* NiCu2 (Fm-3m), (311) surface, 11.4 Å film: PBE workfunction 4.42 eV